Relaxed structures from a DFT study of Ga at the coincidence interface of Al(111) with Ti-terminated TiN(111)

They can include metastable forms and reference structures, such as a clean host or a free molecule. Learned potentials proposed many of the starting structures, and made any amorphous part.

A periodic cell (Al76GaN36Ti48), relaxed in r2SCAN with the first 37 atoms held:
161
Lattice="9.8873 2.4465 0 -7.0623 7.3394 0 0 0 23.5013" pbc="T T T"
N 0.51 1.651 18.989
N 8.289 2.084 19.009
N -2.309 2.472 18.959
N 5.453 2.889 18.996
N 2.589 3.69 18.996
N -0.232 4.516 18.959
N -3.041 5.292 18.959
N 4.726 5.708 18.989
N -5.85 6.094 19.009
N 1.867 6.548 19.009
N -0.931 7.368 18.989
N -3.736 8.148 18.996
Ti -0.648 2.906 20.138
Ti -3.495 3.637 20.138
Ti -1.439 5.737 20.138
Ti 3.514 6.868 20.136
Ti -6.95 7.361 20.136
Ti 0.68 7.838 20.136
Ti 4.964 1.277 20.159
Ti 2.175 2.038 20.159
Ti 7.121 3.331 20.173
Ti 4.229 4.073 20.159
Ti 1.371 4.913 20.173
Ti -4.187 6.482 20.173
Al 6.525 2.104 22.445
Al 3.789 2.462 22.415
Al 0.879 2.618 22.442
Al 5.379 4.905 22.442
Al 2.732 5.011 22.445
Al -1.953 7.204 22.442
Al -4.951 7.612 22.445
Al -1.913 2.465 22.463
Al -0.424 4.862 22.463
Al -3.245 4.953 22.463
Al 9.144 2.446 22.593
Al 1.126 7.108 22.593
Al 3.923 7.619 22.593
Al -0.493 1.645 1.299
Al 5.158 1.63 1.287
Al 2.343 1.674 1.289
Al -1.887 4.094 1.29
Al 0.974 4.096 1.278
Al 3.79 4.085 1.293
Al 6.575 4.063 1.28
Al -0.459 6.523 1.296
Al -3.322 6.568 1.274
Al 5.185 6.558 1.304
Al 0.905 8.942 1.349
Al 2.408 6.527 1.353
Al -6.147 6.587 1.353
Al 0.928 0.849 3.616
Al -0.483 3.278 3.583
Al 2.341 3.276 3.612
Al 5.148 3.278 3.603
Al 7.965 3.284 3.597
Al -4.717 5.741 3.604
Al -1.902 5.738 3.581
Al 0.928 5.712 3.603
Al 3.757 5.717 3.62
Al 6.569 5.726 3.581
Al -3.313 8.187 3.603
Al -0.506 8.172 3.616
Al 2.334 8.175 3.625
Al -1.928 2.483 5.898
Al 0.906 2.482 5.925
Al 6.53 2.475 5.913
Al 9.369 2.495 5.886
Al -3.329 4.917 5.9
Al -0.52 4.906 5.889
Al 2.324 4.911 5.932
Al 5.148 4.912 5.925
Al -4.74 7.381 5.921
Al -1.934 7.366 5.922
Al 0.897 7.351 5.897
Al 3.732 7.359 5.906
Al 3.727 2.473 5.963
Al -6.21 6.597 8.133
Al 0.85 8.962 8.123
Al -0.591 1.656 8.211
Al 0.914 4.082 8.219
Al 6.529 4.102 8.229
Al -0.507 6.485 8.176
Al 2.337 6.55 8.205
Al -3.36 6.569 8.233
Al 5.158 6.616 8.196
Al 5.117 1.603 8.282
Al 2.268 1.686 8.285
Al -1.93 4.102 8.257
Al 3.775 4.126 8.264
Al 0.536 1.608 10.641
Al -2.286 2.498 10.619
Al 5.464 2.953 10.624
Al 2.527 3.673 10.62
Al -0.258 4.543 10.618
Al -3.018 5.278 10.626
Al 4.695 5.704 10.649
Al -0.872 7.435 10.636
Al -3.678 8.131 10.624
Al 8.331 2.122 10.661
Al -5.811 6.075 10.67
Ga 1.894 6.565 10.733
Ti 4.975 1.26 12.846
Ti 2.154 2.056 12.847
Ti 4.255 4.098 12.849
Ti 0.037 0.025 12.868
Ti -0.674 2.877 12.857
Ti 7.089 3.293 12.857
Ti -3.507 3.693 12.859
Ti 1.437 4.913 12.863
Ti -1.386 5.742 12.857
Ti -4.201 6.551 12.857
Ti 3.561 6.954 12.88
Ti 0.736 7.783 12.87
N 1.683 0.427 14.028
N -1.146 1.246 14.022
N 6.621 1.662 14.025
N 3.794 2.469 14.027
N 0.972 3.28 14.021
N -1.855 4.102 14.016
N 5.908 4.508 14.022
N -4.679 4.915 14.025
N 3.082 5.321 14.027
N 0.264 6.144 14.019
N -2.558 6.962 14.023
N 2.384 8.178 14.028
Ti 3.324 0.837 15.239
Ti 0.501 1.654 15.238
Ti 8.272 2.062 15.242
Ti -2.324 2.467 15.236
Ti 5.444 2.877 15.238
Ti 2.615 3.693 15.239
Ti -0.209 4.512 15.236
Ti -3.036 5.321 15.236
Ti 4.732 5.726 15.24
Ti -5.859 6.135 15.244
Ti 1.907 6.549 15.243
Ti -0.914 7.365 15.238
N 0.032 0.018 16.51
N 4.971 1.249 16.509
N 2.148 2.055 16.509
N -0.676 2.874 16.497
N 7.091 3.286 16.505
N -3.508 3.686 16.498
N 4.258 4.095 16.509
N 1.433 4.913 16.505
N -1.389 5.733 16.498
N -4.209 6.539 16.506
N 3.552 6.947 16.51
N 0.731 7.774 16.509
Ti -1.145 1.237 17.779
Ti 6.621 1.662 17.776
Ti 3.791 2.464 17.776
Ti 0.969 3.275 17.773
Ti -1.859 4.095 17.762
Ti 5.904 4.502 17.773
Ti -4.692 4.904 17.779
Ti 3.07 5.316 17.777
Ti 0.258 6.143 17.779
Ti -2.564 6.953 17.773
Ti -5.382 7.753 17.776
Ti 2.378 8.172 17.784

A periodic cell (Al76GaN36Ti48), relaxed in r2SCAN with the first 37 atoms held:
161
Lattice="9.8873 2.4465 0 -7.0623 7.3394 0 0 0 23.5013" pbc="T T T"
N 0.51 1.651 18.989
N 8.289 2.084 19.009
N -2.309 2.472 18.959
N 5.453 2.889 18.996
N 2.589 3.69 18.996
N -0.232 4.516 18.959
N -3.041 5.292 18.959
N 4.726 5.708 18.989
N -5.85 6.094 19.009
N 1.867 6.548 19.009
N -0.931 7.368 18.989
N -3.736 8.148 18.996
Ti -0.648 2.906 20.138
Ti -3.495 3.637 20.138
Ti -1.439 5.737 20.138
Ti 3.514 6.868 20.136
Ti -6.95 7.361 20.136
Ti 0.68 7.838 20.136
Ti 4.964 1.277 20.159
Ti 2.175 2.038 20.159
Ti 7.121 3.331 20.173
Ti 4.229 4.073 20.159
Ti 1.371 4.913 20.173
Ti -4.187 6.482 20.173
Al 6.525 2.104 22.445
Al 3.789 2.462 22.415
Al 0.879 2.618 22.442
Al 5.379 4.905 22.442
Al 2.732 5.011 22.445
Al -1.953 7.204 22.442
Al -4.951 7.612 22.445
Al -1.913 2.465 22.463
Al -0.424 4.862 22.463
Al -3.245 4.953 22.463
Al 9.144 2.446 22.593
Al 1.126 7.108 22.593
Al 3.923 7.619 22.593
Al -0.48 1.666 1.297
Al 2.357 1.695 1.287
Al 5.17 1.652 1.289
Al -1.871 4.114 1.292
Al 0.988 4.117 1.274
Al 3.803 4.107 1.292
Al 6.589 4.085 1.283
Al -0.447 6.545 1.295
Al -6.134 6.608 1.349
Al -3.307 6.589 1.276
Al 5.199 6.579 1.303
Al 2.42 6.551 1.354
Al 0.915 8.965 1.351
Al 0.952 0.887 3.612
Al -0.461 3.315 3.588
Al 2.363 3.309 3.607
Al 5.167 3.315 3.604
Al 7.988 3.32 3.599
Al 0.948 5.746 3.604
Al -4.691 5.779 3.597
Al -1.878 5.771 3.584
Al 3.779 5.752 3.617
Al 6.591 5.761 3.582
Al -3.289 8.222 3.606
Al -0.488 8.207 3.615
Al 2.355 8.211 3.624
Al -1.896 2.534 5.899
Al 0.935 2.532 5.931
Al 6.558 2.528 5.904
Al 9.403 2.543 5.882
Al -3.295 4.964 5.9
Al -0.489 4.967 5.912
Al 2.356 4.951 5.918
Al 5.177 4.963 5.925
Al -4.708 7.431 5.915
Al -1.899 7.411 5.936
Al 0.917 7.398 5.89
Al 3.774 7.414 5.886
Al 3.757 2.52 5.967
Al 2.389 6.617 8.121
Al -6.163 6.659 8.133
Al 0.909 9.034 8.101
Al -0.551 1.727 8.207
Al 0.957 4.167 8.232
Al 6.56 4.15 8.224
Al -3.328 6.617 8.223
Al 5.194 6.668 8.201
Al 2.301 1.748 8.292
Al 5.152 1.658 8.274
Al -1.894 4.166 8.264
Al 3.802 4.185 8.273
Al -0.453 6.568 8.258
Al 0.541 1.585 10.643
Al -2.285 2.492 10.621
Al 5.471 2.967 10.624
Al 2.534 3.667 10.622
Al -0.262 4.502 10.631
Al -3.04 5.27 10.62
Al 4.681 5.713 10.644
Al -3.675 8.125 10.619
Al 8.317 2.106 10.668
Al 1.846 6.536 10.675
Ga -0.878 7.391 10.702
Al 4.05 8.501 10.665
Ti 4.973 1.254 12.848
Ti 2.151 2.051 12.846
Ti 4.251 4.095 12.848
Ti 0.033 0.016 12.867
Ti -0.676 2.867 12.859
Ti 7.087 3.29 12.861
Ti -3.513 3.686 12.858
Ti 1.434 4.905 12.86
Ti -1.389 5.729 12.866
Ti -4.21 6.544 12.856
Ti 3.55 6.946 12.868
Ti 0.735 7.775 12.874
N 1.679 0.423 14.027
N -1.148 1.239 14.024
N 6.618 1.656 14.024
N 3.792 2.464 14.025
N 0.97 3.274 14.024
N -1.859 4.094 14.017
N 5.904 4.503 14.023
N -4.686 4.909 14.023
N 3.079 5.315 14.028
N 0.259 6.137 14.022
N -2.562 6.956 14.02
N 2.38 8.173 14.031
Ti 3.322 0.831 15.238
Ti 0.499 1.648 15.239
Ti 8.267 2.059 15.243
Ti -2.326 2.464 15.237
Ti 5.442 2.872 15.238
Ti 2.613 3.687 15.238
Ti -0.211 4.507 15.238
Ti -3.038 5.318 15.237
Ti 4.731 5.723 15.239
Ti -5.861 6.129 15.241
Ti 1.903 6.543 15.243
Ti -0.918 7.362 15.239
N 0.031 0.014 16.51
N 4.969 1.246 16.509
N 2.147 2.052 16.509
N -0.678 2.871 16.498
N 7.089 3.284 16.506
N -3.51 3.683 16.498
N 4.256 4.093 16.509
N 1.432 4.91 16.505
N -1.391 5.73 16.498
N -4.211 6.536 16.505
N 3.55 6.945 16.51
N 0.729 7.771 16.51
Ti -1.145 1.236 17.779
Ti 6.621 1.661 17.777
Ti 3.79 2.463 17.776
Ti 0.968 3.274 17.773
Ti -1.86 4.093 17.763
Ti 5.904 4.5 17.773
Ti -4.693 4.903 17.779
Ti 3.069 5.315 17.776
Ti 0.257 6.141 17.779
Ti -2.565 6.952 17.774
Ti -5.383 7.752 17.776
Ti 2.377 8.171 17.783

A periodic cell (Al76GaN36Ti48), relaxed in r2SCAN with the first 37 atoms held:
161
Lattice="9.8873 2.4465 0 -7.0623 7.3394 0 0 0 23.5013" pbc="T T T"
N 0.51 1.651 18.989
N 8.289 2.084 19.009
N -2.309 2.472 18.959
N 5.453 2.889 18.996
N 2.589 3.69 18.996
N -0.232 4.516 18.959
N -3.041 5.292 18.959
N 4.726 5.708 18.989
N -5.85 6.094 19.009
N 1.867 6.548 19.009
N -0.931 7.368 18.989
N -3.736 8.148 18.996
Ti -0.648 2.906 20.138
Ti -3.495 3.637 20.138
Ti -1.439 5.737 20.138
Ti 3.514 6.868 20.136
Ti -6.95 7.361 20.136
Ti 0.68 7.838 20.136
Ti 4.964 1.277 20.159
Ti 2.175 2.038 20.159
Ti 7.121 3.331 20.173
Ti 4.229 4.073 20.159
Ti 1.371 4.913 20.173
Ti -4.187 6.482 20.173
Al 6.525 2.104 22.445
Al 3.789 2.462 22.415
Al 0.879 2.618 22.442
Al 5.379 4.905 22.442
Al 2.732 5.011 22.445
Al -1.953 7.204 22.442
Al -4.951 7.612 22.445
Al -1.913 2.465 22.463
Al -0.424 4.862 22.463
Al -3.245 4.953 22.463
Al 9.144 2.446 22.593
Al 1.126 7.108 22.593
Al 3.923 7.619 22.593
Al 5.165 1.644 1.288
Al -0.485 1.657 1.298
Al 2.352 1.686 1.287
Al -1.877 4.107 1.29
Al 0.983 4.109 1.273
Al 3.799 4.098 1.293
Al 6.583 4.076 1.282
Al -0.451 6.536 1.296
Al -3.312 6.581 1.275
Al 5.194 6.57 1.304
Al 0.912 8.955 1.349
Al 2.416 6.541 1.354
Al -6.138 6.6 1.351
Al 0.942 0.872 3.617
Al -0.47 3.299 3.583
Al 2.353 3.295 3.607
Al 5.16 3.301 3.603
Al 7.98 3.306 3.597
Al 0.94 5.732 3.603
Al 3.769 5.737 3.62
Al 6.582 5.747 3.583
Al -4.698 5.766 3.6
Al -1.885 5.757 3.583
Al -3.301 8.209 3.603
Al -0.496 8.196 3.612
Al 2.35 8.198 3.621
Al -1.909 2.512 5.898
Al 0.921 2.515 5.936
Al 6.549 2.509 5.91
Al 9.391 2.525 5.886
Al -3.303 4.947 5.901
Al -0.496 4.937 5.905
Al 2.338 4.928 5.923
Al 5.163 4.943 5.923
Al -4.719 7.413 5.921
Al -1.916 7.398 5.921
Al 0.912 7.388 5.878
Al 3.766 7.395 5.888
Al 3.743 2.504 5.965
Al -6.173 6.633 8.134
Al 2.372 6.591 8.116
Al 0.885 8.998 8.119
Al -0.573 1.69 8.21
Al 6.545 4.136 8.223
Al -0.468 6.547 8.172
Al -3.32 6.6 8.236
Al 5.185 6.65 8.201
Al 5.139 1.645 8.272
Al 2.284 1.733 8.294
Al -1.9 4.142 8.264
Al 0.925 4.147 8.277
Al 3.784 4.166 8.272
Al 0.547 1.574 10.64
Al -2.292 2.488 10.62
Al 5.468 2.962 10.625
Al 2.552 3.657 10.632
Al -3.03 5.274 10.622
Al 4.675 5.71 10.644
Al -0.883 7.459 10.637
Al -3.677 8.125 10.624
Al 8.324 2.108 10.672
Ga -0.246 4.515 10.672
Al -5.825 6.056 10.669
Al 1.847 6.56 10.676
Ti 4.972 1.258 12.848
Ti 0.034 0.016 12.869
Ti 2.153 2.05 12.85
Ti -0.675 2.869 12.862
Ti 7.087 3.288 12.86
Ti -3.513 3.689 12.859
Ti 4.254 4.096 12.851
Ti 1.438 4.91 12.866
Ti -1.384 5.739 12.855
Ti -4.205 6.546 12.855
Ti 3.552 6.949 12.87
Ti 0.733 7.78 12.87
N 1.681 0.423 14.029
N -1.147 1.242 14.022
N 6.618 1.658 14.028
N 3.793 2.467 14.029
N 0.971 3.276 14.022
N -1.856 4.099 14.011
N 5.906 4.505 14.023
N -4.684 4.912 14.023
N 3.08 5.317 14.029
N 0.261 6.139 14.02
N -2.56 6.957 14.02
N 2.381 8.174 14.032
Ti 3.323 0.833 15.239
Ti 0.501 1.651 15.239
Ti 8.27 2.061 15.243
Ti -2.325 2.466 15.236
Ti 5.442 2.875 15.24
Ti 2.612 3.688 15.24
Ti -0.211 4.508 15.236
Ti -3.035 5.316 15.235
Ti 4.731 5.725 15.239
Ti -5.859 6.131 15.242
Ti 1.904 6.546 15.243
Ti -0.915 7.361 15.238
N 0.031 0.016 16.51
N 4.97 1.246 16.509
N 2.148 2.052 16.51
N -0.677 2.872 16.498
N 7.09 3.285 16.505
N -3.51 3.685 16.498
N 4.257 4.094 16.51
N 1.431 4.912 16.505
N -1.39 5.731 16.497
N -4.21 6.537 16.505
N 3.551 6.945 16.51
N 0.73 7.772 16.51
Ti -1.145 1.236 17.779
Ti 6.621 1.661 17.776
Ti 3.79 2.463 17.777
Ti 0.968 3.274 17.774
Ti -1.86 4.094 17.763
Ti 5.904 4.501 17.774
Ti -4.692 4.903 17.779
Ti 3.069 5.316 17.777
Ti 0.257 6.142 17.779
Ti -2.565 6.953 17.773
Ti -5.383 7.753 17.776
Ti 2.377 8.171 17.783

A periodic cell (Al76GaN36Ti48), relaxed in r2SCAN with the first 37 atoms held:
161
Lattice="9.8873 2.4465 0 -7.0623 7.3394 0 0 0 23.5013" pbc="T T T"
N 0.51 1.651 18.989
N 8.289 2.084 19.009
N -2.309 2.472 18.959
N 5.453 2.889 18.996
N 2.589 3.69 18.996
N -0.232 4.516 18.959
N -3.041 5.292 18.959
N 4.726 5.708 18.989
N -5.85 6.094 19.009
N 1.867 6.548 19.009
N -0.931 7.368 18.989
N -3.736 8.148 18.996
Ti -0.648 2.906 20.138
Ti -3.495 3.637 20.138
Ti -1.439 5.737 20.138
Ti 3.514 6.868 20.136
Ti -6.95 7.361 20.136
Ti 0.68 7.838 20.136
Ti 4.964 1.277 20.159
Ti 2.175 2.038 20.159
Ti 7.121 3.331 20.173
Ti 4.229 4.073 20.159
Ti 1.371 4.913 20.173
Ti -4.187 6.482 20.173
Al 6.525 2.104 22.445
Al 3.789 2.462 22.415
Al 0.879 2.618 22.442
Al 5.379 4.905 22.442
Al 2.732 5.011 22.445
Al -1.953 7.204 22.442
Al -4.951 7.612 22.445
Al -1.913 2.465 22.463
Al -0.424 4.862 22.463
Al -3.245 4.953 22.463
Al 9.144 2.446 22.593
Al 1.126 7.108 22.593
Al 3.923 7.619 22.593
Al -0.461 1.646 1.298
Al 5.19 1.632 1.29
Al 2.377 1.674 1.287
Al -1.855 4.092 1.291
Al 1.006 4.097 1.273
Al 3.825 4.087 1.29
Al 6.608 4.064 1.28
Al -0.429 6.524 1.298
Al 2.44 6.531 1.349
Al -3.288 6.569 1.279
Al 5.216 6.559 1.302
Al -6.113 6.591 1.352
Al 0.938 8.944 1.351
Al 0.986 0.852 3.616
Al -0.428 3.279 3.586
Al 2.398 3.275 3.606
Al 5.204 3.28 3.606
Al 8.021 3.287 3.597
Al -4.659 5.745 3.6
Al -1.845 5.735 3.583
Al 0.984 5.71 3.6
Al 3.812 5.715 3.614
Al 6.621 5.726 3.583
Al -3.254 8.189 3.605
Al -0.451 8.173 3.615
Al 2.389 8.175 3.622
Al -1.851 2.486 5.898
Al 0.988 2.481 5.935
Al 6.608 2.476 5.913
Al 9.446 2.491 5.881
Al -3.248 4.92 5.903
Al -0.44 4.91 5.899
Al 2.401 4.901 5.92
Al 5.221 4.913 5.93
Al 0.968 7.35 5.884
Al -4.657 7.386 5.922
Al -1.853 7.363 5.921
Al 3.822 7.362 5.887
Al 3.803 2.473 5.971
Al 2.454 6.544 8.13
Al -6.105 6.59 8.115
Al 0.968 8.954 8.117
Al -0.494 1.658 8.196
Al 1.005 4.092 8.237
Al 6.624 4.099 8.22
Al -0.388 6.494 8.205
Al -3.255 6.583 8.239
Al 5.26 6.621 8.205
Al 5.236 1.612 8.266
Al 2.364 1.683 8.326
Al -1.839 4.11 8.26
Al 3.862 4.121 8.285
Al -2.287 2.503 10.622
Al 5.468 2.968 10.62
Al 2.529 3.687 10.627
Al -0.26 4.534 10.624
Al -3.029 5.261 10.625
Al 4.656 5.727 10.643
Al -0.906 7.423 10.643
Al 0.519 1.613 10.654
Al 8.302 2.114 10.672
Al 1.821 6.562 10.671
Ga -3.706 8.114 10.666
Al 4.026 8.514 10.669
Ti 4.965 1.262 12.847
Ti 4.247 4.103 12.848
Ti 0.023 0.022 12.871
Ti 2.142 2.06 12.855
Ti -0.685 2.878 12.861
Ti 7.08 3.295 12.858
Ti -3.52 3.692 12.857
Ti 1.427 4.915 12.86
Ti -1.391 5.738 12.861
Ti -4.216 6.547 12.86
Ti 3.541 6.952 12.869
Ti 0.724 7.781 12.868
N 1.674 0.427 14.025
N -1.154 1.246 14.024
N 6.61 1.662 14.026
N 3.786 2.47 14.025
N 0.964 3.281 14.023
N -1.866 4.101 14.018
N 5.899 4.508 14.023
N -4.692 4.914 14.022
N 3.073 5.321 14.029
N 0.254 6.144 14.024
N -2.569 6.961 14.018
N 2.373 8.178 14.031
Ti 3.317 0.836 15.239
Ti 0.495 1.651 15.24
Ti 8.263 2.063 15.242
Ti -2.331 2.467 15.237
Ti 5.434 2.877 15.238
Ti 2.609 3.692 15.24
Ti -0.216 4.51 15.238
Ti -3.042 5.322 15.236
Ti 4.726 5.728 15.238
Ti -5.865 6.136 15.242
Ti 1.9 6.549 15.243
Ti -0.924 7.365 15.239
N 0.027 0.017 16.51
N 4.966 1.249 16.509
N 2.144 2.055 16.509
N -0.681 2.874 16.498
N 7.086 3.286 16.505
N -3.513 3.686 16.498
N 4.253 4.096 16.51
N 1.428 4.913 16.505
N -1.393 5.733 16.498
N -4.214 6.539 16.505
N 3.547 6.947 16.51
N 0.726 7.773 16.51
Ti -1.147 1.237 17.779
Ti 6.62 1.662 17.776
Ti 3.789 2.464 17.777
Ti 0.967 3.275 17.774
Ti -1.862 4.095 17.763
Ti 5.902 4.502 17.773
Ti -4.694 4.904 17.779
Ti 3.068 5.316 17.776
Ti 0.256 6.143 17.779
Ti -2.566 6.953 17.774
Ti -5.384 7.753 17.777
Ti 2.376 8.172 17.783

A periodic cell (Al76GaN36Ti48), relaxed in r2SCAN with the first 37 atoms held:
161
Lattice="9.8873 2.4465 0 -7.0623 7.3394 0 0 0 23.5013" pbc="T T T"
N 0.51 1.651 18.989
N 8.289 2.084 19.009
N -2.309 2.472 18.959
N 5.453 2.889 18.996
N 2.589 3.69 18.996
N -0.232 4.516 18.959
N -3.041 5.292 18.959
N 4.726 5.708 18.989
N -5.85 6.094 19.009
N 1.867 6.548 19.009
N -0.931 7.368 18.989
N -3.736 8.148 18.996
Ti -0.648 2.906 20.138
Ti -3.495 3.637 20.138
Ti -1.439 5.737 20.138
Ti 3.514 6.868 20.136
Ti -6.95 7.361 20.136
Ti 0.68 7.838 20.136
Ti 4.964 1.277 20.159
Ti 2.175 2.038 20.159
Ti 7.121 3.331 20.173
Ti 4.229 4.073 20.159
Ti 1.371 4.913 20.173
Ti -4.187 6.482 20.173
Al 6.525 2.104 22.445
Al 3.789 2.462 22.415
Al 0.879 2.618 22.442
Al 5.379 4.905 22.442
Al 2.732 5.011 22.445
Al -1.953 7.204 22.442
Al -4.951 7.612 22.445
Al -1.913 2.465 22.463
Al -0.424 4.862 22.463
Al -3.245 4.953 22.463
Al 9.144 2.446 22.593
Al 1.126 7.108 22.593
Al 3.923 7.619 22.593
Al -0.499 1.646 1.3
Al 5.152 1.631 1.287
Al 2.338 1.673 1.288
Al -1.89 4.095 1.291
Al 0.969 4.097 1.278
Al 3.786 4.086 1.293
Al 6.571 4.064 1.282
Al -0.463 6.524 1.295
Al -3.326 6.57 1.273
Al 5.181 6.558 1.304
Al 0.901 8.943 1.348
Al 2.403 6.528 1.355
Al -6.153 6.586 1.352
Al 0.919 0.846 3.618
Al -0.491 3.278 3.586
Al 2.332 3.271 3.607
Al 5.139 3.282 3.606
Al 7.958 3.284 3.602
Al -4.72 5.743 3.601
Al -1.907 5.739 3.582
Al 0.921 5.714 3.604
Al 3.748 5.718 3.621
Al 6.562 5.727 3.586
Al -3.321 8.187 3.604
Al -0.519 8.176 3.61
Al 2.324 8.175 3.626
Al -1.936 2.482 5.904
Al 0.896 2.478 5.928
Al 6.52 2.479 5.915
Al 9.359 2.489 5.893
Al -3.336 4.918 5.905
Al -0.528 4.909 5.895
Al 2.313 4.898 5.912
Al 5.136 4.915 5.929
Al -4.749 7.381 5.925
Al -1.946 7.368 5.924
Al 0.87 7.359 5.879
Al 3.731 7.366 5.893
Al 3.718 2.474 5.966
Ga 2.306 6.541 8.107
Al -6.221 6.595 8.144
Al 0.837 8.958 8.13
Al -0.599 1.654 8.217
Al 0.905 4.084 8.223
Al 6.519 4.105 8.233
Al -0.522 6.487 8.188
Al -3.372 6.569 8.236
Al 5.139 6.62 8.202
Al 5.107 1.608 8.281
Al 2.259 1.688 8.286
Al -1.939 4.104 8.259
Al 3.765 4.131 8.274
Al 0.535 1.61 10.644
Al -2.282 2.496 10.62
Al 5.467 2.951 10.627
Al 2.53 3.671 10.627
Al -0.256 4.546 10.624
Al -3.009 5.28 10.633
Al -0.871 7.434 10.644
Al -3.677 8.131 10.624
Al 8.336 2.116 10.666
Al 4.71 5.707 10.658
Al -5.803 6.074 10.674
Al 1.878 6.562 10.655
Ti 4.978 1.259 12.848
Ti 2.155 2.058 12.849
Ti 0.039 0.024 12.871
Ti -0.672 2.879 12.859
Ti 7.091 3.291 12.859
Ti -3.506 3.693 12.863
Ti 4.256 4.098 12.852
Ti 1.438 4.917 12.855
Ti -1.382 5.743 12.861
Ti -4.201 6.551 12.86
Ti 3.556 6.953 12.864
Ti 0.739 7.78 12.864
N 1.684 0.428 14.029
N -1.144 1.247 14.022
N 6.623 1.66 14.026
N 3.796 2.468 14.028
N 0.974 3.282 14.022
N -1.853 4.102 14.018
N 5.909 4.507 14.023
N -4.681 4.914 14.024
N 3.083 5.321 14.026
N 0.265 6.144 14.022
N -2.557 6.961 14.025
N 2.385 8.178 14.028
Ti 3.325 0.837 15.24
Ti 0.502 1.653 15.239
Ti 8.272 2.063 15.241
Ti -2.323 2.467 15.237
Ti 5.444 2.877 15.239
Ti 2.616 3.693 15.239
Ti -0.208 4.511 15.236
Ti -3.034 5.32 15.238
Ti 4.733 5.727 15.239
Ti -5.857 6.133 15.242
Ti 1.908 6.549 15.24
Ti -0.913 7.366 15.239
N 0.033 0.018 16.509
N 4.971 1.248 16.51
N 2.149 2.055 16.51
N -0.676 2.874 16.498
N 7.092 3.286 16.505
N -3.508 3.686 16.498
N 4.258 4.095 16.509
N 1.434 4.914 16.505
N -1.388 5.733 16.498
N -4.209 6.539 16.506
N 3.552 6.947 16.509
N 0.732 7.774 16.509
Ti -1.145 1.237 17.779
Ti 6.622 1.662 17.776
Ti 3.791 2.464 17.777
Ti 0.969 3.275 17.773
Ti -1.859 4.094 17.763
Ti 5.905 4.502 17.774
Ti -4.692 4.904 17.779
Ti 3.07 5.316 17.776
Ti 0.258 6.143 17.779
Ti -2.564 6.953 17.774
Ti -5.382 7.753 17.777
Ti 2.378 8.172 17.783
